Simulation summary

With LAK on r2SCAN geometries, we obtain for an O atom (bonded to 1 Ga and 3 Zn; 3.06 Å from the defect) at an O vacancy (charge +2; the missing O was bonded to 4 Zn; nearest metals Zn at 1.8 Å, Zn at 2.1 Å, Zn at 2.4 Å, Zn at 2.5 Å and Ga at 3.0 Å) in amorphous gallium zinc oxide with an atomic Ga:Zn ratio of 1:1 (remark: such values missed their lab check; a learned potential made the glass) an oxygen-17 quadrupolar coupling C_Q of -3.66 MHz.

Calculations on an O atom (bonded to 3 In and 1 Zn; 3.49 Å from the defect) at an O vacancy (charge +2; the missing O was bonded to 1 In and 2 Ga; nearest metals Ga at 1.8 Å, In at 2.4 Å, Ga at 2.7 Å, Ga at 3.2 Å and In at 3.6 Å) in In-Ga-Zn oxide (amorphous, 1:1:2 metal atomic ratio) with LAK on r2SCAN geometries (remark: such values missed their lab check; a learned potential made the glass) yield an oxygen-17 quadrupolar coupling C_Q of 1.69 MHz.

With LAK on r2SCAN geometries, we obtain for an O atom (bonded to 1 In and 3 Zn; to 1 In and 2 Zn without the defect; 2.52 Å from the defect) at an O vacancy (charge +2; the missing O was bonded to 1 In and 3 Zn; nearest metals Zn at 2.2 Å, Zn at 2.2 Å, Zn at 2.3 Å, In at 2.4 Å and Zn at 3.0 Å) in In-Ga-Zn oxide (amorphous, 1:3:6 metal atomic ratio) (remark: such values missed their lab check; a learned potential made the glass; includes a lasting rearrangement of the glass) an oxygen-17 quadrupolar coupling C_Q of 4.54 MHz.

With r2SCAN, we obtain for an O atom (bonded to 4 In; 3.23 Å from the defect) at an O vacancy holding two H (charge 0; as two H on metals; the missing O was bonded to 2 Ga and 1 Zn; nearest metals Ga at 1.6 Å, Ga at 2.1 Å, Zn at 2.1 Å, Ga at 3.2 Å and In at 3.5 Å) in In-Ga-Zn oxide (amorphous, 10:1:1 metal atomic ratio) (remark: such values missed their lab check; a learned potential made the glass; includes a lasting rearrangement of the glass) an oxygen-17 quadrupolar coupling C_Q of -1.97 MHz and a quadrupolar asymmetry parameter η$_Q$ of 0.46.

With r2SCAN, we obtain for an O atom (bonded to 3 Ga at 1.77 to 1.95 Å) in Ga$_2$O$_3$ in the amorphous state (quenched sample no. 8, free of defects) (remark: such values missed their lab check; a learned potential made the glass) an oxygen-17 quadrupolar coupling C_Q of 5.44 MHz and a quadrupolar asymmetry parameter η$_Q$ of 0.60.

With r2SCAN, we obtain for an O atom (bonded to 4 Zn; 3.04 Å from the defect) at interstitial H (charge -1; as H on metal; nearest metals Zn at 1.6 Å, Zn at 1.9 Å, In at 2.2 Å, Zn at 3.0 Å and Zn at 3.1 Å) in amorphous indium zinc oxide with an atomic In:Zn ratio of 1:3 (remark: such values missed their lab check; a learned potential made the glass; usually not the lowest form at this charge) an oxygen-17 quadrupolar coupling C_Q of 2.27 MHz and a quadrupolar asymmetry parameter η$_Q$ of 0.35.

Calculations on an O atom (bonded to 2 In and 1 Ga; 3.94 Å from the defect) at interstitial H (charge -1; as H on metal; nearest metals In at 1.9 Å, In at 2.0 Å, Ga at 3.2 Å, Ga at 3.2 Å and In at 3.5 Å) in amorphous indium gallium oxide with an atomic In:Ga ratio of 1:2 with LAK on r2SCAN geometries (remark: such values missed their lab check; a learned potential made the glass; usually not the lowest form at this charge; includes a lasting rearrangement of the glass) yield an oxygen-17 quadrupolar coupling C_Q of 5.24 MHz.

With HSE06 on r2SCAN geometries, we obtain for an O atom (bonded to 1 In and 2 Ga at 1.88 to 2.17 Å) in In-Ga-Zn oxide (amorphous, 1:4:1 metal atomic ratio) (quenched sample no. 7, free of defects) (remark: such values missed their lab check; a learned potential made the glass) an oxygen-17 quadrupolar coupling C_Q of 5.60 MHz.